DFT results

| crystal | case | theory | remark | result |
|---|---|---|---|---|
| oxygen vacancy (V_O) close to the interface between amorphous Al2O3 and amorphous InGaZnO4 | 2.0 Å into the amorphous Al2O3 from interface 2, at a site bonded to 2 Al | hybrid DFT (HSE06) | one site in one model; one charge is only metastable; not converged with the cell's size; a lower structure may be missing; this method missed its lab check; includes rebonding | E − EV of amorphous InGaZnO4 for the vertical +1 → +2 transition 0.90 eV; Franck-Condon relaxation energy in charge state +2 after the vertical transition from +1 3.93 eV; mass-weighted displacement ΔQ between charge states +2 and +1 16.9 amu^½ Å |
| H_i near the amorphous SiO2/amorphous InGaZnO4 interface, model 2 | 0.9 Å into the amorphous SiO2 from interface 2, bonded to 1 O at charge +1, bonded to 1 Zn at charge -1 | hybrid DFT (HSE06) | one site in one model; a metastable level; this method missed its lab check | E − EV of amorphous InGaZnO4 for the vertical 0 → -1 transition 3.17 eV; Franck-Condon relaxation energy in charge state -1 after the vertical transition from 0 1.57 eV; E − EV of amorphous InGaZnO4 for the vertical -1 → 0 transition 0.42 eV; Franck-Condon relaxation energy in charge state 0 after the vertical transition from -1 1.18 eV; mass-weighted displacement ΔQ between charge states 0 and -1 4.9 amu^½ Å |
| near-interfacial O_i defect in an a-HfO2/a-InGaZnO4 stack | 1.8 Å into the amorphous HfO2 from interface 1, bonded to 3 Hf at charge +2, bonded to 1 Ga + 2 Hf + 1 In at charge -2 | hybrid DFT (HSE06) | one site in one model; a metastable level; the defect moves or rebonds away from this site; this method missed its lab check; includes rebonding | E − EV of amorphous InGaZnO4 for the vertical +1 → 0 transition 2.55 eV; Franck-Condon relaxation energy in charge state 0 after the vertical transition from +1 1.43 eV; mass-weighted displacement ΔQ between charge states +1 and 0 15.0 amu^½ Å |